DFT results

GGA-PBEsol gives Ba5SeS3Te (Imm2) a formation energy of -2.01 eV per atom.
MS0 gives SiC2N4 (Pn-3m) a theoretical band gap of 4.74 eV.
SG4 gives the (100) face of Au2Cu2Sn (P4/mbm) (6.9 Å thick film) (remark: doubtful: it includes the strain energy of another functional's geometry) a surface energy of 1.05 J/m².
r2SCANh gives the point defect Sb_{S} (next to 6 Sr) in Sr4PbS5 (I4/mmm) (1 out of 25) (remark: doubtful: the run may have ended in a false, metastable or unconverged electronic or spin state) a theoretical widest gap near the Fermi level of 1.427 eV and a theoretical gap between filled and empty levels of 0.000 eV.
r²SCAN gives the (11-20) surface of Ti2TaCu6 (P6/mmm) (10.9 Å film) a surface energy of 2.44 J/m².
r2SCAN-L gives the (110) face of zinc(II) oxide (I4cm) (13.5 Å thick film) an ionization potential of 5.88 eV. Measurements on ZnO (P63mc) find an ionisation energy of 8 eV (approximate).
GGA-PBEsol gives Si substituting for C (next to 4 Nb and 2 V) in Nb4VC5 (C2/m) (1 in 15) a substitution energy of 1.98 eV.
optPBE-vdW predicts that TiPt2Cu (P4/mmm) has a density of states within about 0.4 eV of the Fermi level of 0.479 states/eV per atom.